DFT results

PBE+D3(BJ) gives TaNbS4 (P-3m1) (+2.4% uniaxial strain along [1-100], other dimensions held) an average nearest-neighbor distance of 2.471 Å, a minimum first-shell coordination distance d_min of Nb of 2.471 Å and a longest Nb bond length in the first coordination shell of 2.482 Å.
PBEsol gives a sheet of WVSe2Te2 (on the lattice of WMoSe2Te2) an average nearest-neighbor distance of 2.571 Å, a z_max − z_min of the atomic positions of 3.864 Å and a V-site bond length averaged over the 8 nearest neighbours of 2.655 Å.
PBE predicts that Pb5STe4 (I4/mmm) (+1.5% biaxial strain in the (001) plane, other dimensions held) has an average nearest-neighbor distance of 3.154 Å, a minimum first-shell coordination distance d_min of Pb of 2.979 Å and a longest Pb bond length in the first coordination shell of 3.395 Å.
PBEsol predicts that In4NPAs2 (Cm) (+2.4% biaxial strain in the (001) plane, other dimensions held) has an average nearest-neighbor distance of 2.415 Å, a minimum first-shell coordination distance d_min of As of 2.590 Å and a longest As bond length in the first coordination shell of 2.717 Å.
PBEsol gives AuCuAl4 (Cccm) (+2.4% uniaxial strain along [100], other dimensions held) an average nearest-neighbor distance of 2.613 Å, a minimum first-shell coordination distance d_min of Cu of 2.578 Å and a longest Cu bond length in the first coordination shell of 2.664 Å.
PBEsol predicts that CdHgSe2 (P-4m2) (+1% biaxial strain in the (001) plane, other dimensions held) has an average nearest-neighbor distance of 2.663 Å, a minimum first-shell coordination distance d_min of Cd of 2.658 Å and a longest Cd bond length in the first coordination shell of 2.658 Å.
LDA predicts that CaCdSn (P-62m) (+2.25% shear strain between [11-20] and [1-100]) has an average nearest-neighbor distance of 2.956 Å, a minimum first-shell coordination distance d_min of Sn of 2.827 Å and a longest Sn bond length in the first coordination shell of 3.194 Å.
LDA gives InGa2AlO6 (R3) (-2.25% uniaxial strain along [1-100], other dimensions held) an average nearest-neighbor distance of 1.902 Å, a minimum first-shell coordination distance d_min of Ga of 1.888 Å and a longest Ga bond length in the first coordination shell of 2.095 Å.
PBE gives Si2CGe (R3m) (+3% uniaxial strain along [0001], other dimensions held) an average nearest-neighbor distance of 2.066 Å, a minimum first-shell coordination distance d_min of Ge of 2.321 Å and a longest Ge bond length in the first coordination shell of 2.465 Å.
r2SCAN predicts that γ-CuTi-type TiAg (+1.6% biaxial strain in the (110) plane, other dimensions held) has an average nearest-neighbor distance of 2.862 Å, a minimum first-shell coordination distance d_min of Ag of 2.924 Å and a longest Ag bond length in the first coordination shell of 2.979 Å.
PBE gives K2RuCl3Br3 (R3m) (+3% biaxial strain in the (0001) plane, other dimensions held) an average nearest-neighbor distance of 2.674 Å, a minimum first-shell coordination distance d_min of K of 3.504 Å and a longest K bond length in the first coordination shell of 3.805 Å.
PBE gives HfCrC (Pnma) (on the lattice of HfMoC) an average nearest-neighbor distance of 2.085 Å and a Cr-site bond length averaged over the 3 nearest neighbours of 1.992 Å.